Simulation summary

With PBEsol, we obtain for SnPb6Ge7 (C2) a mean distance from the Pb site to its 4 nearest neighbours of 2.736 Å. Calculations on PbGeSiO6 (P2) with r2SCAN yield a mean distance from the Pb site to its 4 nearest neighbours of 2.048 Å. Calculations on PbGeSi$_4$N$_8$ (Pm) with PBE yield a mean distance from the Pb site to its 4 nearest neighbours of 2.101 Å. Calculations on Pb$_5$GeSi$_2$ (Cm) with r2SCAN yield a mean distance from the Pb site to its 4 nearest neighbours of 2.823 Å. Calculations on PbSi5C5Sn (Cm) with PBEsol yield a mean distance from the Pb site to its 4 nearest neighbours of 2.801 Å. Calculations on PbGeSiN$_4$ (Pm) with PBEsol yield a mean distance from the Pb site to its 4 nearest neighbours of 2.128 Å. With PBEsol, we obtain for Pb$_2$Hg$_2$SeTe$_3$ (Pm) a mean distance from the Pb site to its 4 nearest neighbours of 3.120 Å. Calculations on MgPb$_3$ZnTe$_5$ (Cm) with PBEsol yield a mean distance from the Pb site to its 4 nearest neighbours of 3.151 Å.